First-principles data

When an H atom (neighbours Zn at 1.71 Å (which has 5 O), Zn at 1.72 Å (4 O); nearest O at 2.33 and 2.62 Å) at interstitial H (charge -1; as H on metal; nearest metals Zn at 1.7 Å, Zn at 1.7 Å, In at 2.6 Å, Zn at 2.8 Å and Zn at 3.0 Å) in amorphous In-Zn oxide (In:Zn = 1:3) is calculated with HSE06 on r2SCAN geometries (remark: such values missed their lab check, which had only other elements; a learned potential made the glass; usually not the lowest form at this charge; includes a lasting rearrangement of the glass), the quadrupole coupling C_Q of ²H is 0.066 MHz and the field-gradient asymmetry η is 0.25.
We ran HSE06 on r2SCAN geometries on an H atom (neighbours Ga at 1.68 Å (which has 5 O), Ga at 1.99 Å (4 O), Ga at 2.18 Å (4 O); nearest O at 2.34 and 2.38 Å) at interstitial H (charge -1; as H on metal; nearest metals Ga at 1.7 Å, Ga at 2.0 Å, Ga at 2.2 Å, Ga at 2.7 Å and Ga at 2.9 Å) in amorphous Ga-Zn-O with Ga:Zn = 5:1 (remark: such values missed their lab check, which had only other elements; a learned potential made the glass; usually not the lowest form at this charge; the sign means little, as η is near 1) and found that its quadrupole coupling C_Q of ²H is -0.040 MHz and its field-gradient asymmetry η is 0.87.
When an H atom (of a hydroxyl; nearest O at 0.999 and 1.68 Å; its O has In at 2.18 Å (which has 5 O), In at 2.26 Å (5 O), In at 2.28 Å (5 O)) at interstitial H (charge +1; as a hydroxyl; nearest metals In at 2.5 Å, In at 2.5 Å, Zn at 2.6 Å, In at 2.7 Å and In at 2.7 Å) in low-density amorphous InGaZnO4 (4.75 g/cm³) is calculated with DFT (r2SCAN) (remark: such values missed their lab check, which had only other elements; a learned potential made the glass), the quadrupole coupling C_Q of ²H is 0.192 MHz and the field-gradient asymmetry η is 0.05.
When an H atom (neighbours Ga at 1.60 Å (which has 3 O), In at 1.91 Å (4 O); nearest O at 2.46 and 2.57 Å) at an O vacancy holding two H (charge 0; as two H on metals; the missing O was bonded to 1 In, 2 Ga and 1 Zn; nearest metals Ga at 1.8 Å, Ga at 2.1 Å, In at 2.1 Å, Zn at 2.6 Å and Zn at 3.6 Å) in amorphous 1:2:1 indium-gallium-zinc oxide is calculated with HSE06 on r2SCAN geometries (remark: such values missed their lab check, which had only other elements; a learned potential made the glass), the quadrupole coupling C_Q of ²H is 0.076 MHz and the field-gradient asymmetry η is 0.34.
We ran LAK on r2SCAN geometries on an H atom (neighbours Zn at 1.71 Å (which has 3 O), In at 1.79 Å (3 O); nearest O at 2.80 and 3.07 Å) at an O vacancy holding one H (charge +1; as H on metal; the missing O was bonded to 1 In and 2 Zn; nearest metals In at 1.8 Å, Zn at 2.1 Å, Zn at 2.7 Å, In at 3.6 Å and In at 3.6 Å) in amorphous In-Zn-O with In:Zn = 5:1 (remark: such values missed their lab check, which had only other elements; a learned potential made the glass) and found that its quadrupole coupling C_Q of ²H is 0.081 MHz and its field-gradient asymmetry η is 0.13.
When an H atom (of a hydroxyl; nearest O at 0.984 and 1.81 Å; its O has In at 2.12 Å (which has 5 O), In at 2.21 Å (6 O), Zn at 2.36 Å (5 O)) at interstitial H (charge +1; as a hydroxyl; nearest metals Ga at 2.5 Å, In at 2.5 Å, In at 2.5 Å, Zn at 2.7 Å and In at 3.3 Å) in amorphous In-Ga-Zn oxide (In:Ga:Zn = 4:1:1) is calculated with HSE06 on r2SCAN geometries (remark: such values missed their lab check, which had only other elements; a learned potential made the glass), the quadrupole coupling C_Q of ²H is 0.239 MHz and the field-gradient asymmetry η is 0.06.
We ran HSE06 on r2SCAN geometries on an H atom (of a hydroxyl; nearest O at 0.972 and 2.46 Å; its O has In at 2.18 Å (which has 5 O), In at 2.20 Å (6 O), In at 2.25 Å (5 O)) at interstitial H (charge +1; as a hydroxyl; nearest metals In at 2.6 Å, In at 2.6 Å, In at 2.7 Å, In at 3.1 Å and In at 3.3 Å) in amorphous In2O3 (a-In2O3) (remark: such values missed their lab check, which had only other elements; a learned potential made the glass) and found that its quadrupole coupling C_Q of ²H is 0.284 MHz and its field-gradient asymmetry η is 0.05.
When an H atom (of a hydroxyl; nearest O at 0.972 and 2.53 Å; its O has In at 2.15 Å (which has 6 O), In at 2.19 Å (5 O)) at interstitial H (charge -1; as a hydroxyl; nearest metals In at 2.6 Å, In at 2.6 Å, In at 3.2 Å, Ga at 3.2 Å and In at 3.3 Å) in amorphous In-Ga-O with In:Ga = 3:1 is calculated with HSE06 on r2SCAN geometries (remark: such values missed their lab check, which had only other elements; a learned potential made the glass; it may ionize in a larger cell; metals trap two of the electrons, and in HSE06 such forms are almost never as stable as charge +1), the quadrupole coupling C_Q of ²H is 0.286 MHz and the field-gradient asymmetry η is 0.04.
We ran DFT (r2SCAN) on an H atom (neighbours In at 1.85 Å (which has 5 O), In at 2.23 Å (5 O); nearest O at 2.62 and 2.67 Å) at an O vacancy holding two H (charge 0; as two H on metals; the missing O was bonded to 4 In; nearest metals In at 2.1 Å, In at 2.2 Å, In at 2.6 Å, In at 2.6 Å and In at 3.3 Å) in amorphous 4:2:3 indium-gallium-zinc oxide (remark: such values missed their lab check, which had only other elements; a learned potential made the glass) and found that its quadrupole coupling C_Q of ²H is 0.035 MHz and its field-gradient asymmetry η is 0.19.
We ran DFT (r2SCAN) on an H atom (neighbours In at 1.70 Å (which has 3 O); nearest O at 2.33 and 2.49 Å; H at 2.29 Å) at an O vacancy holding two H (charge 0; as two H on metals; the missing O was bonded to 3 In and 1 Ga; nearest metals Ga at 1.8 Å, In at 2.3 Å, In at 2.7 Å, In at 2.7 Å and In at 3.4 Å) in amorphous In-Ga-Zn oxide (In:Ga:Zn = 3:1:1) (remark: such values missed their lab check, which had only other elements; a learned potential made the glass) and found that its quadrupole coupling C_Q of ²H is 0.073 MHz and its field-gradient asymmetry η is 0.10.
When an H atom (neighbours Ga at 1.56 Å (which has 3 O), Zn at 2.13 Å (4 O); nearest O at 2.59 and 2.66 Å) at interstitial H (charge -1; as H on metal; nearest metals Ga at 1.6 Å, Zn at 2.1 Å, In at 3.1 Å, Zn at 3.2 Å and In at 3.3 Å) in amorphous 3:1:2 indium-gallium-zinc oxide is calculated with LAK on r2SCAN geometries (remark: such values missed their lab check, which had only other elements; a learned potential made the glass; usually not the lowest form at this charge; includes a lasting rearrangement of the glass), the quadrupole coupling C_Q of ²H is 0.075 MHz and the field-gradient asymmetry η is 0.15.
When an H atom (neighbours Ga at 1.68 Å (which has 4 O), Ga at 1.71 Å (3 O); nearest O at 2.50 and 2.69 Å) at an O vacancy holding one H (charge -1; as H on metal; the missing O was bonded to 3 Ga; nearest metals Ga at 1.8 Å, Ga at 1.9 Å, Ga at 2.2 Å, Ga at 3.3 Å and Ga at 3.9 Å) in amorphous In-Ga oxide (In:Ga = 1:5) is calculated with LAK on r2SCAN geometries (remark: such values missed their lab check, which had only other elements; a learned potential made the glass; metals trap two of the electrons, and in HSE06 such forms are almost never as stable as charge +1), the quadrupole coupling C_Q of ²H is 0.078 MHz and the field-gradient asymmetry η is 0.37.
When an H atom (of a hydroxyl; nearest O at 0.967 and 2.19 Å; its O has Ga at 1.92 Å (which has 5 O), In at 2.11 Å (6 O)) at interstitial H (charge -1; as a hydroxyl; nearest metals Ga at 2.4 Å, In at 2.6 Å, In at 2.6 Å, Ga at 2.8 Å and In at 2.9 Å) in amorphous In-Ga oxide (In:Ga = 2:1) is calculated with DFT (r2SCAN) (remark: such values missed their lab check, which had only other elements; a learned potential made the glass; metals trap two of the electrons, and in HSE06 such forms are almost never as stable as charge +1), the quadrupole coupling C_Q of ²H is 0.287 MHz and the field-gradient asymmetry η is 0.05.
We ran HSE06 on r2SCAN geometries on an H atom (of a hydroxyl; nearest O at 1.000 and 1.61 Å; its O has In at 2.13 Å (which has 6 O), In at 2.19 Å (5 O), In at 2.30 Å (6 O)) at interstitial H (charge +1; as a hydroxyl; nearest metals Ga at 2.5 Å, In at 2.6 Å, In at 2.6 Å, In at 2.9 Å and In at 2.9 Å) in amorphous In-Ga oxide (In:Ga = 1:2) (remark: such values missed their lab check, which had only other elements; a learned potential made the glass; includes a lasting rearrangement of the glass) and found that its quadrupole coupling C_Q of ²H is 0.193 MHz and its field-gradient asymmetry η is 0.10.
We ran HSE06 on r2SCAN geometries on an H atom (neighbours In at 1.81 Å (which has 4 O), In at 1.94 Å (5 O); nearest O at 2.56 and 2.64 Å) at an O vacancy holding two H (charge +2; as one H on metal and a hydroxyl; the missing O was bonded to 3 In; nearest metals In at 1.9 Å, In at 2.1 Å, In at 2.3 Å, In at 3.1 Å and Ga at 3.3 Å) in amorphous 2:1:1 indium-gallium-zinc oxide (remark: such values missed their lab check, which had only other elements; a learned potential made the glass) and found that its quadrupole coupling C_Q of ²H is 0.063 MHz and its field-gradient asymmetry η is 0.24.
When an H atom (neighbours Zn at 1.65 Å (which has 3 O), In at 1.86 Å (4 O); nearest O at 2.59 and 2.60 Å) at interstitial H (charge -1; as H on metal; nearest metals Zn at 1.6 Å, In at 1.9 Å, Zn at 2.7 Å, Zn at 2.8 Å and Zn at 2.8 Å) in amorphous In-Zn oxide (In:Zn = 1:2) is calculated with DFT (r2SCAN) (remark: such values missed their lab check, which had only other elements; a learned potential made the glass; the structure isn't a minimum in HSE06; usually not the lowest form at this charge), the quadrupole coupling C_Q of ²H is 0.054 MHz and the field-gradient asymmetry η is 0.64.